DFT results

Th2PuO6 in P-3m1 | r2SCAN meta-GGA | nearest-neighbour Pu–O distance 2.35 Å | nearest-neighbour Th–O distance 2.40 Å
YAg(SeO₄)₂ in R3̄, no. 148 | r2SCAN meta-GGA | nearest-neighbour Se–O distance 1.61 Å | nearest-neighbour Y–O distance 2.27 Å | nearest-neighbour Ag–O distance 2.92 Å
KNa₂PO₂S₂ in C2, no. 5 | r2SCAN meta-GGA | nearest-neighbour P–O distance 1.53 Å | nearest-neighbour P–S distance 2.07 Å | nearest-neighbour Na–O distance 2.24 Å | nearest-neighbour K–O distance 2.94 Å
Au₁₃Ga₂ in P1̄, no. 2 | r2SCAN meta-GGA | nearest-neighbour Au–Ga distance 2.57 Å | shortest Au–Au bond length 2.77 Å
Sc₄InGaO in Cmcm, no. 63 | r2SCAN meta-GGA | nearest-neighbour Sc–O distance 2.13 Å | nearest-neighbour Sc–Ga distance 2.91 Å | nearest-neighbour Sc–In distance 2.95 Å
CsLiTiSe₃ in Cmcm, no. 63 | r2SCAN+rVV10 | nearest-neighbour Ti–Se distance 2.30 Å | nearest-neighbour Li–Se distance 2.54 Å | nearest-neighbour Cs–Se distance 3.52 Å
Sr2Au3GaAl4 in P-4m2 | r2SCAN meta-GGA | nearest-neighbour Au–Al distance 2.57 Å | nearest-neighbour Ga–Al distance 2.64 Å | nearest-neighbour Sr–Al distance 3.37 Å
Rh₈Pt₂Sn in C2/m, no. 12 | r2SCAN meta-GGA | shortest Rh–Rh bond length 2.66 Å | nearest-neighbour Rh–Pt distance 2.69 Å | nearest-neighbour Rh–Sn distance 2.74 Å
KCdZnF₆ in P312, no. 149 | r2SCAN meta-GGA | nearest-neighbour Zn–F distance 1.95 Å | nearest-neighbour Cd–F distance 2.20 Å | nearest-neighbour K–F distance 2.68 Å
Tl₂HgI₂F₂ in C2/m, no. 12 | r2SCAN+rVV10 | nearest-neighbour Hg–F distance 2.42 Å | nearest-neighbour Tl–F distance 2.54 Å | nearest-neighbour Hg–I distance 2.95 Å
Fr₂TlBiCl₆ in P2₁/c, no. 14 | r2SCAN+rVV10 | nearest-neighbour Bi–Cl distance 2.71 Å | nearest-neighbour Tl–Cl distance 3.05 Å | nearest-neighbour Fr–Cl distance 3.56 Å
C₁₆H₁₁N₅O₇ in P1̄, no. 2 | r2SCAN+rVV10 | nearest-neighbour H–N distance 1.02 Å | nearest-neighbour C–H distance 1.08 Å | nearest-neighbour O–N distance 1.22 Å | nearest-neighbour C–O distance 1.24 Å | nearest-neighbour C–N distance 1.33 Å
BaRuOF₄ in Pbcm, no. 57 | r2SCAN meta-GGA | nearest-neighbour Ru–O distance 1.87 Å | nearest-neighbour Ru–F distance 1.93 Å | nearest-neighbour Ba–F distance 2.62 Å
CaCu₆Ga₂ in P4/mmm, no. 123 | r2SCAN meta-GGA | nearest-neighbour Cu–Ga distance 2.43 Å | shortest Cu–Cu bond length 2.47 Å | nearest-neighbour Ca–Ga distance 3.16 Å
ErCoSn in Pnma | r2SCAN meta-GGA | nearest-neighbour Co–Sn distance 2.63 Å | nearest-neighbour Er–Co distance 2.92 Å
Ac5U2S12 in C2/m | r2SCAN+rVV10 | nearest-neighbour U–S distance 2.60 Å | nearest-neighbour Ac–S distance 2.93 Å
Ti₅PdPt₄ in P4/mmm, no. 123 | r2SCAN meta-GGA | nearest-neighbour Ti–Pt distance 2.77 Å | nearest-neighbour Ti–Pd distance 2.79 Å
C₁₀H₁₇ON in P1, no. 1 | r2SCAN+rVV10 | nearest-neighbour H–O distance 0.97 Å | nearest-neighbour C–H distance 1.09 Å | nearest-neighbour C–N distance 1.15 Å | nearest-neighbour C–O distance 1.43 Å | shortest C–C bond length 1.46 Å
MgTi2O2(PO4)2 in Fdd2 | r2SCAN meta-GGA | nearest-neighbour P–O distance 1.50 Å | nearest-neighbour Ti–O distance 1.78 Å | nearest-neighbour Mg–O distance 1.97 Å
Zr10FeSb5 in I422 | r2SCAN meta-GGA | nearest-neighbour Fe–Sb distance 2.78 Å | shortest Zr–Zr bond length 2.78 Å | nearest-neighbour Zr–Fe distance 2.88 Å | nearest-neighbour Zr–Sb distance 2.93 Å
Ba₅Re₃O₁₅Br in P6₃cm, no. 185 | r2SCAN meta-GGA | nearest-neighbour Re–O distance 1.74 Å | nearest-neighbour Ba–O distance 2.73 Å | nearest-neighbour Ba–Br distance 3.46 Å
SrSi2 in P-3m1 | r2SCAN meta-GGA | shortest Si–Si bond length 2.43 Å | nearest-neighbour Sr–Si distance 3.17 Å
MgTi₂O₄ in P2₁, no. 4 | r2SCAN+U | nearest-neighbour Ti–O distance 1.91 Å | nearest-neighbour Mg–O distance 2.04 Å
C₁₀H₆Br₄Cl₂CuN₂ in C2/c, no. 15 | r2SCAN+rVV10 | nearest-neighbour C–H distance 1.08 Å | nearest-neighbour C–N distance 1.33 Å | shortest C–C bond length 1.38 Å | nearest-neighbour C–Br distance 1.88 Å | nearest-neighbour Cu–N distance 2.00 Å | nearest-neighbour Cu–Cl distance 2.25 Å